Computed values

Na2GeO3 (Cmc21) / mBJ (remark: doubtful) / directionally averaged hole effective mass (harmonic mean): 5.573 m₀
Al₃PAs₂ (Imm2, orthorhombic) / r2SCAN+rVV10 / directionally averaged hole effective mass (harmonic mean): 0.300 m₀ / G_VRH: 46.75 GPa / VRH-averaged elastic modulus E: 117.9 GPa / Voigt-Reuss-Hill Poisson ratio ν_VRH: 0.261 / hardness (Vickers, empirical estimate): 7.060 GPa
Ba₂SnTiO₆ (P4/mmm, tetragonal) / DFT (PBE) (remark: doubtful) / directionally averaged hole effective mass (harmonic mean): 1.287 m₀
Ga3Al3P5As (P3m1) / revPBE / directionally averaged hole effective mass (harmonic mean): 0.344 m₀
germanium monosulfide, 2D form, on the lattice of GeSe / WC / directionally averaged hole effective mass (harmonic mean): 0.312 m₀
SrAl₂SnO₆ (I4̄2m, tetragonal) / r2SCAN meta-GGA / directionally averaged hole effective mass (harmonic mean): 1.271 m₀
rutile-type calcium bromide (P4₂/mnm, tetragonal), +1% uniaxial strain along [110] / DFT (PBEsol) / directionally averaged hole effective mass (harmonic mean): 1.640 m₀ / strain energy: 0.421 meV/atom / uniaxial stress σ (positive in tension): 0.456 GPa
Al₂TaNbO₈ (Cm, monoclinic), -1.5% biaxial strain in the (001) plane / WC / directionally averaged hole effective mass (harmonic mean): 2.563 m₀ / strain energy: 6.601 meV/atom / mean biaxial stress (tension positive): -6.107 GPa
Zn₂AsBr (P2, monoclinic), -0.8% biaxial strain in the (001) plane / PBE+D3(BJ) / directionally averaged hole effective mass (harmonic mean): 0.303 m₀ / strain energy: 0.762 meV/atom / mean biaxial stress (tension positive): -0.555 GPa
Li₂TaNbO₆ (R3, rhombohedral) / DFT (PBEsol) / directionally averaged hole effective mass (harmonic mean): 2.041 m₀
Sn₂GeSi₃N₈ (Pm, monoclinic), -1% biaxial strain in the (001) plane / DFT (PBEsol) (remark: doubtful) / directionally averaged hole effective mass (harmonic mean): 6.748 m₀
germanium monoselenide, 2D form, +2.4% uniaxial strain along a shortest lattice vector / WC (remark: doubtful) / directionally averaged hole effective mass (harmonic mean): 0.090 m₀
InAl₃P₂As₂ (Pmm2, orthorhombic), -1.6% uniaxial strain along [100] / DFT (PBE) / directionally averaged hole effective mass (harmonic mean): 0.250 m₀ / strain energy: 2.014 meV/atom / uniaxial stress σ (positive in tension): -1.716 GPa
AsB3O6 (C2), +3% uniaxial strain along [001] / DFT (PBEsol) / directionally averaged hole effective mass (harmonic mean): 2.395 m₀ / strain energy: 4.196 meV/atom / uniaxial stress σ (positive in tension): 4.409 GPa
Ga3PAs2 (P3m1), -2% uniaxial strain along [1-100] / optB88-vdW / directionally averaged hole effective mass (harmonic mean): 0.144 m₀
Cs₂RbInF₆ (Fm3̄m, cubic), -4.5% uniaxial strain along [111] / PBE+D3(BJ) (remark: doubtful) / directionally averaged hole effective mass (harmonic mean): 1.886 m₀
Al₆P₂AsSb₃ (Pmm2, orthorhombic) / DFT (PBEsol) / directionally averaged hole effective mass (harmonic mean): 0.236 m₀ / G_VRH: 34.45 GPa / VRH-averaged elastic modulus E: 87.97 GPa / Voigt-Reuss-Hill Poisson ratio ν_VRH: 0.277 / hardness (Vickers, empirical estimate): 5.202 GPa
YSc₂N₃ (Cmcm, orthorhombic), -0.75% uniaxial strain along [010] / r2SCAN meta-GGA / directionally averaged hole effective mass (harmonic mean): 0.363 m₀ / strain energy: 0.218 meV/atom / uniaxial stress σ (positive in tension): -0.622 GPa
InGa₃Se₄ (P3m1, trigonal) / PBE+D3 / directionally averaged hole effective mass (harmonic mean): 0.178 m₀
Hf₃TiS₈ (P2/m, monoclinic), +1.5% biaxial strain in the (001) plane, other dimensions held / PBE+D3(BJ) / directionally averaged hole effective mass (harmonic mean): 0.634 m₀ / strain energy: 4.634 meV/atom / mean biaxial stress (tension positive): 2.481 GPa
KScZr₂O₆ (Amm2, orthorhombic) / DFT (PBEsol) / directionally averaged hole effective mass (harmonic mean): 1.784 m₀
Sn3GeSi2N8 (Pm), +3% biaxial strain in the (001) plane / DFT (PBE) / directionally averaged hole effective mass (harmonic mean): 1.483 m₀
WMoSe₄ (P3̄m1, trigonal) / GFN1-xTB (tight binding) (remark: doubtful: it relaxed to a cell whose proportions differ from the given one's by over 8%) / directionally averaged hole effective mass (harmonic mean): 0.781 m₀
InGa₅Al₂S₈ (P3m1, trigonal) / r2SCAN+D3(BJ) / directionally averaged hole effective mass (harmonic mean): 0.674 m₀